First-principles data

With DFT (PBEsol), we obtain for AgCd2Li2 (space group P4/m) a density of states within about 0.4 eV of the Fermi energy of 0.310 states/eV per atom.

With DFT (PBEsol), we obtain for A15 PdV3 a density of states within about 0.4 eV of the Fermi energy of 1.338 states/eV per atom.